Simulation summary

Compound; Symmetry; System; Functional; Remark; Result
MoFe5; P-62m; -; r²SCAN; doubtful; net spin moment 1.61 μ_B/atom
In3Al4AsBi6; R3m; under uniaxial strain of +1.6% in the [0001] direction; HSE; -; calculated energy band gap 0.00 eV
MgZnSSe; P6_3mc; -; HSE; -; "absorption edge at α = 10 μm⁻¹ 4.202 eV; optical reflectance for 589 nm light 14.79 %; index of refraction at 589 nm 2.249; Im(ñ) at 589 nm 0.000; index of refraction at 193 nm 2.570; Im(ñ) at 193 nm 1.204"
PbMn2F6; P-31m; -; GGA-PBEsol; -; V/N 15.3 Å3/atom
pyrochlore indium pyrosilicate; -; -; revM06; -; calculated minimum direct band gap 6.428 eV
TlSbSe; Cm; -; rev-vdW-DF2; -; V/N 32.2 Å3/atom
Sb2STe2; P2/m; under uniaxial strain of -2% in the [010] direction; HSE06+D3; -; "absorption edge at α = 10 μm⁻¹ 1.168 eV; optical reflectance for 589 nm light 56.48 %; index of refraction at 589 nm 5.216; Im(ñ) at 589 nm 3.051; index of refraction at 193 nm 1.155; Im(ñ) at 193 nm 1.804"
Fe2Cu4InGa; P4/mmm; -; GGA-PBEsol; -; enthalpy of formation 0.12 eV atom⁻¹